{"formula": "monoclinic HfCu2Se3", "sg": "C2/m, no. 12", "case": "point defect Gd_Cu, atomic position 4i: 0.29, 0, 0.56", "xc": "HSE", "remark": "4f levels left out", "(+/2+) thermodynamic transition level above the valence band edge [eV]": 1.04, "(+/2+) thermodynamic transition level below the conduction band edge [eV]": 0.23, "(0/+) thermodynamic transition level above the valence band edge [eV]": 1.21, "(0/+) thermodynamic transition level below the conduction band edge [eV]": 0.06}
{"formula": "4H-SiC", "sg": "P63mc", "case": "N on C's site next to interstitial O", "xc": "r²SCAN", "(−/+) thermodynamic transition level above the valence band edge [eV]": 1.41}
{"formula": "L-SbOF", "sg": "Pnma", "case": "interstitial H", "xc": "HSE", "(−/+) thermodynamic transition level above the valence band edge [eV]": 2.70, "(−/+) thermodynamic transition level below the conduction band edge [eV]": 1.48}
{"formula": "wurtzite GaN", "sg": "P63mc", "case": "Fe on Ga's site next to Sn on Ga's site", "xc": "HSE", "(0/+) thermodynamic transition level above the valence band edge [eV]": 2.24, "(0/+) thermodynamic transition level below the conduction band edge [eV]": 0.95}
{"formula": "chalcopyrite GaSb0.5As0.5", "case": "point defect As_i", "xc": "r2SCAN+rVV10 with HSE06 band edges", "remark": "further charges may be stable", "(−/+) thermodynamic transition level above the valence band edge [eV]": 0.52, "(−/+) thermodynamic transition level below the conduction band edge [eV]": 0.55}
{"formula": "anorpiment (diarsenic trisulfide)", "case": "point defect P_S, atomic position 2i: 0.31, 0.78, 0.62", "xc": "r2SCAN+rVV10 with HSE06 band edges", "(0/+) thermodynamic transition level above the valence band edge [eV]": 0.87, "(0/+) thermodynamic transition level below the conduction band edge [eV]": 1.77, "(−/0) thermodynamic transition level above the valence band edge [eV]": 1.18, "(−/0) thermodynamic transition level below the conduction band edge [eV]": 1.46}
{"formula": "monoclinic Mg3CaGeN4", "sg": "Cm, no. 8", "case": "point defect Al_Mg, Wyckoff position 2a (0.79, 0, 0.15)", "xc": "DD-RSH-CAM", "(0/+) thermodynamic transition level above the valence band edge [eV]": 2.88, "(0/+) thermodynamic transition level below the conduction band edge [eV]": 0.02}
{"formula": "monoclinic LaCN2Cl", "sg": "P2_1/m, no. 11", "case": "point defect Cl_i", "xc": "HSE", "(−/+) thermodynamic transition level above the valence band edge [eV]": 1.46, "(−/+) thermodynamic transition level below the conduction band edge [eV]": 3.20}
{"formula": "theta-aluminium oxide", "case": "(H_i–Hf_Al) defect complex", "xc": "HSE", "(0/2+) thermodynamic transition level above the valence band edge [eV]": 3.43, "(0/2+) thermodynamic transition level below the conduction band edge [eV]": 3.14, "(−/0) thermodynamic transition level above the valence band edge [eV]": 6.15, "(−/0) thermodynamic transition level below the conduction band edge [eV]": 0.42, "(2−/−) thermodynamic transition level above the valence band edge [eV]": 6.50, "(2−/−) thermodynamic transition level below the conduction band edge [eV]": 0.07}
{"formula": "wurtzite-stannite copper cadmium germanium selenide", "case": "point defect Cd_Cu", "xc": "HSE", "(0/+) thermodynamic transition level above the valence band edge [eV]": 0.94, "(0/+) thermodynamic transition level below the conduction band edge [eV]": 0.00}
{"formula": "Ruddlesden–Popper Ti2Sr3O7", "sg": "I4/mmm, no. 139", "case": "vanadium incorporated on the Ti sublattice", "xc": "HSE", "(0/+) thermodynamic transition level above the valence band edge [eV]": 1.81, "(0/+) thermodynamic transition level below the conduction band edge [eV]": 1.65, "(−/0) thermodynamic transition level above the valence band edge [eV]": 2.70, "(−/0) thermodynamic transition level below the conduction band edge [eV]": 0.76}
{"formula": "chalcopyrite AgGaS2", "sg": "I-42d", "case": "Ga on Ag's site", "xc": "r2SCAN with HSE06 band edges", "remark": "further charges may be stable", "(0/2+) thermodynamic transition level above the valence band edge [eV]": 1.43, "(0/2+) thermodynamic transition level below the conduction band edge [eV]": 0.82}